Computed values

According to HSE06-D3(BJ)//r²SCAN+rVV10, the reaction O-H* + HfCl4 → O-HfCl3* + HCl at a full inhibitor layer of 1,2-ethanedithiol (bound by ethanedithiol + OH* → C2H5S2* + H2O; 3.3 per nm²), less one molecule per cell, on amorphous HfO2 with 6.7 OH per nm² (1.19 nm² cell) (remark: not checked against measurements; an unconfirmed saddle; one patch of a glass that a learned potential made) has an apparent barrier (transition state vs. separated reactants) of -0.54 eV, an activation energy Ea referenced to the adsorbed state of 1.01 eV and an inhibitor-induced shift in transition-state energy (inhibited minus uninhibited surface, each at its best site) of 1.23 eV.